* wurtzite InSb (P63mc), +2% biaxial strain in the (10-10) plane: GGA-PBE energy relative to the unstrained cell 6.251 meV/atom, mean in-plane stress, positive in tension 1.369 GPa
* In2Ga2AlAs5 (R3m), +0.5% uniaxial strain along [11-20]: GGA-PBEsol lattice constant c 50.59 Å, density 5.125 g/cm³, mean distance to the nearest neighbour 2.487 Å, shortest distance from As to its first shell of neighbours 2.444 Å, longest distance from As to its first shell of neighbours 2.636 Å, mean transverse strain -0.135 %
* AgCu2In (No. 216), at 8 GPa: GGA-PBEsol volume 14.2 Å³ per atom
* CHfNZr (No. 160): GGA-PBE energy of formation -1.48 eV per atom
* Al3NiO8Sr2 (No. 4): r²SCAN largest spin moment on one atom 1.960 μB
* 1T-Se2Ti (No. 164), +1.6% biaxial strain in the (0001) plane: r2SCAN+rVV10 (remark: without LO-TO splitting) top optical phonon 295 cm⁻¹
* Be4GaRe (No. 216): GGA-PBEsol volume 9.9 Å³ per atom
* Cl2N2SnZr, nanosheet, +2% biaxial strain in its plane: HSE06@PBE ionization potential 7.86 eV
* O4SiTi (No. 4): GGA-PBE (remark: doubtful: it includes the strain energy of another functional's geometry) energy of formation -2.92 eV per atom
* TaNb5N6 (Pmm2), +1% biaxial strain in the (100) plane: PET-OMat-S (machine-learned potential) energy relative to the unstrained cell 4.859 meV/atom, mean in-plane stress, positive in tension 6.961 GPa
* CdO2Pb (No. 99): r2SCAN+rVV10 lowest optical phonon at the zone centre (negative if imaginary) 111.5 cm⁻¹
* CdMgS3Zn (No. 156): DFT-LDA (remark: doubtful) hole mass (harmonic mean over directions) 0.632 m_e
* SiGeO4 (P1), P1 order with 62% unlike pairs: GGA-PBEsol density 2.905 g/cm³, mean distance to the nearest neighbour 1.659 Å, lattice constant a 5.141 Å, lattice constant b 8.715 Å, lattice constant c 9.665 Å
* AlCu (P4/mmm), +2.25% biaxial strain in the (001) plane: PBE+D3 (remark: without LO-TO splitting) top optical phonon 264 cm⁻¹
* CoFe3NiPt (No. 99), -1% biaxial strain in the (001) plane: revPBE net moment 1.81 μB per atom
* Li4O4W (No. 87), -1% uniaxial strain along [100]: GGA-PBEsol calculated band gap 0.00 eV